At the DFT-r2SCAN level, MgZr3Fe8 (space group R3m) shows a density of 7.06 g/cm³, an energy above competing phases of 27 meV/atom, a cohesive energy of 4.80 eV/atom and a states at Fermi level of 0.49 per eV per atom.

At the DFT-HSE06 level, tetragonal MgO₆Sr₂Te shows a theoretical band gap of 4.7 eV.

At the DFT-HSE06 level, niobium oxide dibromide (space group P1̄, #2) shows a theoretical least direct gap of 1.94 eV.

According to r²SCAN+rVV10, Ba2HgAs2 (space group Pmma) has a formation energy of -1.0 eV/atom.

According to r²SCAN+rVV10, YZr2As3 (space group P-3m1) has a density of 6.42 g/cm³, an energy above competing phases of 30 meV/atom, a cohesive energy of 5.73 eV/atom and a states at Fermi level of 0.31 per eV per atom.

According to DFT-r2SCAN, Cu₂P₅Si₃ (space group Imm2, #44) has a mean linear thermal expansion at 300 K in the full quasi-harmonic approximation by r2SCAN of 5.4 10⁻⁶/K and a share of the other modes' expansion at 300 K that stiffening modes cancel, by r2SCAN of 8 %.

At the DFT-r2SCAN level, B₂Co₃Zr (space group P6/mmm, #191) shows a density of 7.90 g/cm³, a cohesive energy of 5.82 eV/atom and a states at Fermi level of 0.43 per eV per atom.

According to DFT-r2SCAN, Ga₂O₄Pb (space group Ama2, #40) has a formation energy of -1.8 eV/atom.

Experiment gives LiBaH3 (Pm-3m) a density of 3.756 g/cm³ (perovskite, X-ray powder diffraction). According to r²SCAN+rVV10, LiBaH3 (space group Pm-3m) has a density of 3.88 g/cm³, an energy above competing phases of -65 meV/atom and a cohesive energy of 2.82 eV/atom.

At the DFT-PBE level, NaPbLaI3Br3 (space group P3) shows a density of 4.47 g/cm³, an energy above competing phases of 61 meV/atom and a cohesive energy of 3.16 eV/atom.

According to DFT-r2SCAN, GeO₆PbTe (space group P312, #149) has a magnetic moment of 0.0 μB/atom.

At the r²SCAN+rVV10 level, ClErO (space group P6₃mc, #186) (remark: 4f moments left out) shows a magnetic moment of 0.0 μB/atom.

At the r²SCAN+rVV10 level, rhodium vanadate (space group I4₁md, #109) (remark: without LO-TO splitting) shows a highest zone-center phonon of 820 cm-1.

At the r²SCAN+rVV10 level, Li₂Na₂P₂Sr (space group R3̄m, #166) shows a volume of 21 Å³/atom.

According to DFT-HSE06, MgO₃Zn₂ (space group P3̄m1, #164) has a formation energy of -1.9 eV/atom.

According to DFT-r2SCAN, Ni2CuCdN (space group P4/mmm) has a volume of 11 Å³/atom.

According to DFT-r2SCAN, CuGaGe₂P₄ (space group P4̄2m, #111) (temperature: 300) has a lattice thermal conductivity in its best direction at 300 K by the Boltzmann equation in r2SCAN of 58.10 W/(m K), a lattice thermal conductivity in its worst direction at 300 K by the Boltzmann equation in r2SCAN of 53.90 W/(m K), a ratio of the best direction's lattice thermal conductivity to the worst's at 300 K by the Boltzmann equation in r2SCAN of 1.08, a mean lattice thermal conductivity with one isotope of each element at 300 K by the Boltzmann equation in r2SCAN of 62.61 W/(m K), a mean width of the phonons, as a share of their frequency, at 300 K by the Boltzmann equation in r2SCAN of 0.6 % and a share of the lattice thermal conductivity that is tunnelling between modes at 300 K by the Boltzmann equation in r2SCAN of 0.0 %.

According to DFT-PBE, ScCuSi (space group Pnma) has a magnetic moment of 0.0 μB/atom.

At the DFT-r2SCAN level, CsCu₄S₂Se (space group P4/mmm, #123) shows a density of 5.63 g/cm³, an energy above competing phases of 10 meV/atom, a cohesive energy of 3.60 eV/atom and a states at Fermi level of 0.40 per eV per atom.

At the r²SCAN+rVV10 level, LiORb (space group P4/nmm, #129) shows a magnetic moment of 0.0 μB/atom.

At the r²SCAN+rVV10 level, LiNaO₃Te (space group R3, #146) shows a volume of 18 Å³/atom.

At the linear response in PBEsol level, AlCl₃La₃ (space group Pm3̄m, #221) shows an electron-phonon coupling λ of 0.14.

According to Boltzmann equation in PET-OMAD (on a structure that the potential relaxed and DFT didn't), K₄P₂S₆ (space group C2/m, #12) (temperature: 300) has a mean lattice thermal conductivity at 300 K by the Boltzmann equation in a learned potential of 0.70 W/(m K), a lattice thermal conductivity in its best direction at 300 K by the Boltzmann equation in a learned potential of 0.80 W/(m K), a lattice thermal conductivity in its worst direction at 300 K by the Boltzmann equation in a learned potential of 0.60 W/(m K), a ratio of the best direction's lattice thermal conductivity to the worst's at 300 K by the Boltzmann equation in a learned potential of 1.44, a mean lattice thermal conductivity with one isotope of each element at 300 K by the Boltzmann equation in a learned potential of 0.70 W/(m K) and a mean width of the phonons, as a share of their frequency, at 300 K by the Boltzmann equation in a learned potential of 5.2 %.

At the Boltzmann equation in PET-MAD, on a structure that the potential relaxed and DFT didn't level, strontium metaborate (space group C2, #5) (temperature: 300) shows a mean lattice thermal conductivity at 300 K by the Boltzmann equation in a learned potential of 5.00 W/(m K), a mean lattice thermal conductivity with one isotope of each element at 300 K by the Boltzmann equation in a learned potential of 5.12 W/(m K), a mean width of the phonons, as a share of their frequency, at 300 K by the Boltzmann equation in a learned potential of 5.6 %, a share of the lattice thermal conductivity that is tunnelling between modes at 300 K by the Boltzmann equation in a learned potential of 5 %, a share of the heat-carrying phonons' scattering that is by four-phonon collisions at 300 K by the Boltzmann equation in a learned potential of 21 % and a free path beyond which half of the heat is carried at 300 K by the Boltzmann equation in a learned potential of 7.0 nm.